P on the Sc site at the Σ5 (310)[001] symmetric tilt grain boundary of L1_2 Al3Sc, 0.95 solute atoms/nm² by DFT-PBEsol (remark: not checked against measurements) -> most-stable-site segregation energy, bulk Al3Sc same-site reference, negative when bound -1.48 eV